An Y dopant on a Zr site in tetragonal ordered Hf0.5Zr0.5NiGe2 in No. 99 (site fraction 1/4) was studied in optB88-vdW, where its density of states N(E) averaged over approximately EF ± 0.4 eV equals 0.609 states/eV per atom.
Within TM, cubic Ta3Ru in No. 225 is found to have a density of states N(E) averaged over approximately EF ± 0.4 eV of 0.654 states/eV per atom.
Pb substituting for Bi in Sc4C2Bi in R-3m (1 in 4) was studied in HISS, where its density of states N(E) averaged over approximately EF ± 0.4 eV equals 0.396 states/eV per atom.
Within r2SCAN, a Hg dopant on a Zn site in tetragonal YRuZn2 in No. 139 (site fraction 1/16) is found to have a density of states N(E) averaged over approximately EF ± 0.4 eV of 0.354 states/eV per atom.
An Al dopant on a Zn site (6-fold site) in rhombohedral Ta6Zn7 in No. 166 (dopant: Al, 3.57%) was studied in r2SCAN, where its density of states N(E) averaged over approximately EF ± 0.4 eV equals 0.474 states/eV per atom.
A Ni dopant on a Co site in trigonal CoPdCuSn in No. 156 (site fraction 1/9) was studied in HSE06, where its density of states N(E) averaged over approximately EF ± 0.4 eV equals 0.347 states/eV per atom.
A neutral Y interstitial in Y8C3NS4 in R-3m (32-atom cell) was studied in HSE12, where its density of states N(E) averaged over approximately EF ± 0.4 eV equals 0.166 states/eV per atom.
Within PBEsol, a neutral vacant Zn site (site 2 of 2) in hexagonal TiVZn6 in No. 187 (simulation box of 24 atoms) (remark: doubtful) is found to have a density of states N(E) averaged over approximately EF ± 0.4 eV of 0.618 states/eV per atom, a near-EF spin polarization of 4.14 %, a total spin magnetic moment of the cell of 0.764 μB and a highest spin magnetic moment among all atomic sites of 1.315 μB.